crystal  system  theory  remark  ¹⁷O quadrupole coupling constant (C_Q) [MHz]  EFG asymmetry parameter η
a-InGaZnO$_{4}$ obtained at a quenching rate of 270 K ps⁻¹  O atom (bonded to 1 In, 1 Ga and 2 Zn; 2.84 Å from the defect) at an O vacancy holding two H (charge 0; as two H on metals; the missing O was bonded to 1 In, 1 Ga and 2 Zn; nearest metals Ga at 1.9 Å, Zn at 2.1 Å, Zn at 3.1 Å, In at 3.3 Å and In at 3.4 Å)  r²SCAN  such values missed their lab check; a learned potential made the glass; includes a lasting rearrangement of the glass  2.90  0.81